Calculated properties

Ga2 La2 Pt3 (space group Cmcm)
functional: DFT (r2SCAN)
Drude plasma frequency: 3.05 eV
RMS Fermi velocity: 4.23 ×10⁵ m/s
product of resistivity and mean free path: 24.6 ×10⁻¹⁶ Ω m²
ωp,min: 2.39 eV
largest principal plasma frequency: 3.68 eV
resistivity × MFP along the best axis: 17.9 ×10⁻¹⁶ Ω m²